DFT results

rev-vdW-DF2 predicts that the AcBbA BcCaB → AcBbA CaAbC sliding pathway of bilayer α-In2Se3 with its four-coordinate sides face to face (biaxial strain of -2%, stacking sequence read from the bottom up, capital letters denote anions) (remark: not checked against measurements) has a 2D elastic tensor component C11 of one layer of 74.1 N/m and a 2D elastic tensor component C12 of one layer of 32.2 N/m.

r2SCAN+rVV10 gives anti-aligned bilayer HfSe2 under interlayer sliding (initial stacking AbC AcB, final stacking AbC BaC) (4 GPa pressure applied perpendicular to the layers, first letter is the lowest site, anion sites in capitals) (remark: not checked against measurements) a 2D elastic tensor component C11 of one layer of 78.9 N/m and a 2D elastic tensor component C12 of one layer of 14.5 N/m.